First-principles data

Ir(111) surface under −0.3% strain at 180 °C
functional: VASP (RPBE)
d-band center: -2.14 eV
lowest second-layer exchange energy: 0.00 eV
energy change upon adsorption of CO: -1.64 eV
M–CO stretching frequency of atop CO: 521 cm-1
ν(C–O) of atop CO: 2060 cm-1

Ir(111)-supported Pd₃Cu
functional: VASP (RPBE)
d-band center: -1.97 eV
lowest second-layer exchange energy: 0.53 eV
deviation of OH above the scaling line: -0.09 eV
overpotential for ORR: 0.936 V

strained Pt/Rh(111) (−2%) at T = 285 °C
functional: VASP (RPBE)
d-band center: -2.51 eV
lowest second-layer exchange energy: 0.26 eV
energy change upon adsorption of CO: -0.942 eV
M–CO stretching frequency of atop CO: 499 cm-1

−1.2% strained Rh(111) with a surface layer of Pt and a subsurface layer of Pd (T = 150 °C)
functional: our DFT code (PBE)
d-band center: -2.48 eV
lowest second-layer exchange energy: 0.07 eV
M–CO stretching frequency of atop CO: 484 cm-1
temperature at which desorption occurs: 416 K
CO coverage θ: 0.29 ML